Compound	Symmetry	Functional	net magnetization [μB per atom]
monoclinic ZrTaSi2PS	P21/m, monoclinic	r2SCAN	0.00